First-principles data

We ran HSE06-D3(BJ)//r2SCAN+rVV10 on the etch step (*Si)2(*SiCl)SiCl + CF2(g) → (*Si)(*SiCl)SiCl-CF2-*Si (CF2 inserting into the Si-Si back bond) on Cl/Si(100)-(2×1) with Cl-Si-Si-Cl dimers (1.18 nm² slab model) (remark: r2SCAN+rVV10 missed its lab check on barriers) and found that its E(TS) − E(adsorbed reactants) is 0.57 eV, its TS energy relative to isolated reactants is 0.47 eV, its Ea,rev is 1.78 eV and its ΔE‡_overall (maximum of Ej − Ei with state j after state i) is 0.57 eV.

When the reaction Ge2H6 → GeH2(GeH3)* + H* (opening one of the surface's Si-O bonds) on dried amorphous SiO2, with strained, exposed Si and 1.4 free OH per nm² (1.45 nm² cell) is calculated with optB88-vdW//r2SCAN+rVV10 (remark: r2SCAN+rVV10 missed its lab check on barriers; one patch of a glass that a learned potential made; the slab has a lower form), the ETS − EIS, with the adsorbed state as initial state (IS) is 0.59 eV and the ETS relative to the separated reactants is -0.09 eV.